Compound & Space group & Functional & Result \\
\hline
Ga$_2$SrBa$_2$ & P$\bar{3}$m1, no. 164 & r2SCAN & barium electric field gradient (V$_{zz}$) -4.24 ×10²¹ V/m²; electric field gradient asymmetry η at the barium nucleus 0.00; absolute value of the nuclear quadrupole coupling constant of barium 24.2 MHz; highest Ba NQR frequency 12.1 MHz; strontium electric field gradient (V$_{zz}$) 7.40 ×10²¹ V/m²; electric field gradient asymmetry η at the strontium nucleus 0.00 \\
BaGeOF$_4$ & Pbcm, no. 57 & r2SCAN shifted to the HSE06 gap & refractive index along the a axis at 589 nm 1.58; n (E ∥ b, λ = 589 nm) 1.59; RI at 589 nm (along c) 1.60 \\
AlTaZrC & P$\bar{6}$m2, no. 187 & r2SCAN & unscreened Drude plasma frequency ħω_p 3.50 eV; lowest unscreened intraband plasma energy over electric-field directions 2.94 eV; lowest plasmon frequency 18.60 eV; solar absorptance of an opaque sample 48 %; T$_{vis}$ of a 10 nm film 27 %; bandwidth of hyperbolic dispersion 0.00 eV \\
AuNa$_3$O$_2$ & P4$_2$/mnm, no. 136 & r2SCAN & elastic stiffness C11 69.9 GPa; elastic stiffness C12 51.1 GPa; elastic stiffness C13 20.0 GPa; elastic stiffness C33 80.6 GPa; elastic stiffness C44 9.7 GPa; elastic stiffness C66 40.5 GPa \\
SnPt$_4$Sr$_2$As$_3$ & P$\bar{4}$m2, no. 115 & r2SCAN & DOS at E$_F$ with SOC 0.56 per eV per atom \\
Ga$_2$ZnTeS$_3$ & P1, no. 1 & r2SCAN & convex hull distance ΔE$_{hull}$ 31 meV/atom; cohesive energy of the solid 3.37 eV/atom; mass per unit volume 4.34 g/cm³; SOC-corrected formation energy -0.752 eV/atom \\
Mg6Pt2Ga & Immm & r2SCAN & DOS at E$_F$ with SOC 0.42 per eV per atom \\
AuRhZr$_2$ & P4/mmm, no. 123 & r2SCAN & worst-axis ρ$_{0λ}$ 35.7 ×10⁻¹⁶ Ω m² \\